Simulation summary

- Si$_2$CN$_4$ (space group Aea2), Mo at the C position (Mo$_{C}$): DD-RSH-CAM shortest Mo–N separation, defect charge +2 1.68 Å, distance of the Mo atom from the lattice site, charge +2 1.19 Å, shortest Mo–N separation, defect charge +1 1.70 Å, distance of the Mo atom from the lattice site, charge +1 1.03 Å, shortest Mo–N separation, defect charge 0 1.73 Å, distance of the Mo atom from the lattice site, charge 0 1.18 Å